Simulation summary

rVV10 predicts that Tl2HCl (P4/mmm, no. 123) (remark: without LO-TO splitting) has an ω_max(Γ) of 135 cm^-1.